{"compound": "ordered LiGaSe1.5S0.5", "space_group": "Cm, No. 8", "method": "r2SCAN meta-GGA", "remark": "doubtful: it includes the strain energy of another functional's geometry", "energy of mixing from LiGaS2 and LiGaSe2 in the R3m structure [meV/atom]": 30.31}